Computed values

r2SCAN gives trigonal Ge2 O6 Zr1 in P3̄1m an ε(0) of 21.

r2SCAN predicts that RbScO2 in R-3m has a largest eigenvalue of κ_lat (r2SCAN, phonon BTE, T = 300 K) of 9.80 W m-1 K-1.

r2SCANh predicts that monoclinic As1 Mg1 P1 Sn1 in Cc has a net spin moment of 0.0 Bohr magnetons per atom.

r2SCAN gives orthorhombic Ag1 F5 Na4 in Immm a net spin moment of 0.0 Bohr magnetons per atom.

r2SCAN gives triclinic B2 O6 Pb3 in P1̄ a G of 12 GPa and a modulus of elasticity in tension of 32 GPa.

r2SCAN predicts that orthorhombic Ag2 Ge1 S4 Sr1(011) surface in I222 has a surface energy per unit area of 0.5 J m⁻².

Meep, on r2SCAN with the gap of HSE06 predicts that orthorhombic Ca1 O6 Sn1 Ti2 in Amm2 has a flat-lens zone efficiency η under 633 nm illumination of 42.6 %.

r2SCAN, from the Fermi surface predicts that monoclinic Ag6 In1 Mg3 in P2₁/m has a ⟨ω_p⟩ of 6.74 eV.

LDA gives the (10-11) surface of CoRu3 in P63/mmc (no spin) a surface energy per unit area of 3.6 J m⁻².

r2SCAN with independent particles and HSE06's gap, at long wavelengths predicts that monoclinic B2 O5 Sr2 in P2₁/c (gap: HSE06, wavelength: 589, thickness: 500) has an index of refraction n(λ → ∞) at the independent-particle level of 1.64 and a zero-frequency birefringence at the independent-particle level of 0.069.

r2SCAN predicts that monoclinic Ag1 Ca1 Zn1(201̄) surface in C2/m has a work function of 2.9 eV.

r2SCAN+rVV10 predicts that stibnite Sb2S3 in Pnma has an indirect-gap exciton binding energy corrected for screening by lattice polarization of 0.0029 eV, a phonon-screened binding energy E_b of the lowest-energy exciton of 0.00292 eV, a radius of the lowest-energy exciton including ionic screening of 45.7 Å, a ħω_ph at 90% of cumulative ionic screening of 38 meV and a relative reduction in binding energy of the lowest exciton (direct or indirect) due to ionic screening of 92 %.

r2SCAN predicts that orthorhombic Mo2 Nb3 Ru1 in Cmmm has a computed band gap of 0.0 eV.

r2SCAN gives LiRuO3 in R3c a bulk modulus K of 160 GPa.

TASK predicts that inverse spinel MgIn₂S₄ in Imma has a TASK-calculated energy separation between the lowest direct gap and the fundamental gap of 0.02 eV.

r2SCAN gives tetragonal Co1 La1 Sb2 in P4/nmm a bulk modulus K of 70 GPa.